Calculated properties

According to DFT-HSE06, neutral B in an interstitial position in Al6Co5Fe (space group #65) (simulation box of 36 atoms) has a mean density of states in a window of roughly ±0.4 eV centred on EF of 0.133 states/eV per atom.

At the DFT-PBEsol level, a neutral Sr antisite on the La site (site 2 of 3) in Au4La3Sr (space group #123) (simulation box of 32 atoms) shows a mean density of states in a window of roughly ±0.4 eV centred on EF of 0.778 states/eV per atom.